TaNaN2 in Pna21 / r2SCAN+rVV10 / ΔHf -1.1 eV/atom
Ca3Zn4Ga7 in Immm / DFT-r2SCAN / ΔHf -0.4 eV/atom